With r²SCAN, we obtain for Ti2Ru2C3N in Cmmm an atomic volume of 10.1 Å^3/atom.